Simulation summary

We ran r2SCAN+U on Ce(HCO2)3 [R3m] and found that its nearest-neighbour H–C distance is 1.10 Å, its nearest-neighbour C–O distance is 1.25 Å and its nearest-neighbour Ce–O distance is 2.49 Å.
We ran r²SCAN on Y2NiGe6 [Amm2] and found that its average volume per atom is 19.1 Å^3/atom.
We ran r²SCAN on La3Rh4Al7 [C2/m] and found that its hyperbolic bandwidth is 0.00 eV and its absorptive part ε_2 of the interband dielectric function averaged from 800 to 2500 nm is 45.
We ran r²SCAN on Ga₂Ir₄MgMn [P4/mmm] and found that its nearest-neighbour Ir–Ga distance is 2.61 Å, its nearest-neighbour Mn–Ir distance is 2.61 Å and its nearest-neighbour Mg–Ir distance is 2.64 Å.